According to r2SCAN on HSE06 geometries, a N-for-As substitution paired with a Sn-for-Ga substitution in zinc blende gallium(III) arsenide in F$\bar{4}$3m, No. 216 (charge 0, spin 1/2, about C3v symmetry, nucleus: Ga with 4 As at 2.45 to 2.47 Å, 5.95 Å from the atom with the most spin, mean of 3 alike) (remark: a mean over unlike nuclei or directions; the isotropic part lacks core polarization; in a test radical the isotropic part was over 25% off the all-electron value) has a Fermi contact term for ⁶⁹Ga of 37.9 MHz and an anisotropic part (A∥ − a$_{iso}$)/2 of the ⁶⁹Ga hyperfine interaction of 1.19 MHz. At the HSE06 (partly with r2SCAN force constants) + T-matrix and Boltzmann transport level, a H-for-P substitution in zinc blende boron phosphide (q = -1, spin 1/2, with off-center relaxation of H, phonon-electron scattering omitted) (remark: the same calculation in r2SCAN missed its lab check on dopants that give free carriers; leaves out scattering by the defect's spin or reorientation; from a small supercell, whose images affect the defect strongly) shows a κ$_{lat}$(300 K) at a defect concentration of 1×10¹⁷ cm⁻³ of 533 W/m-K, a lattice thermal conductivity at 300 K for a defect concentration of 1 × 10¹⁸ cm⁻³ of 510 W/m-K, a lattice thermal conductivity (LTC) with 1 × 10^19 defects/cm^3 at T = 300 K of 382 W/m-K and a lattice contribution to the thermal conductivity at 300 K with 1 × 10²⁰ defects per cm³ of 166 W/m-K. At the r2SCAN on HSE06 geometries level, a B-for-Mg substitution paired with a N-for-O substitution in rock salt magnesia (charge +1, spin 1/2, about Cs symmetry, nucleus: N with 1 B at 1.44 Å and 5 Mg at 2.23 to 2.50 Å, part of the defect and with the most spin) (remark: this charge is never the stable one) shows a ¹⁴N quadrupole coupling constant e²qQ/h of 4.90 MHz and a Voronoi spin population of the atom of 0.707 electrons. At the r2SCAN with HSE06 band edges level, a Li interstitial defect in monoclinic ordered Ga$_{0.125}$Al$_{0.875}$N in Cm, No. 8 (chemically ordered alloy, elemental reservoirs (Δμ$_i$ = 0 for all species)) (remark: a lower state may be missing; not checked against measurements) shows a ΔH$_f$ (E$_F$ = E$_{VBM}$ + E$_g$/2) of 1.13 eV and a lowest-formation-energy charge state at midgap of 1 e.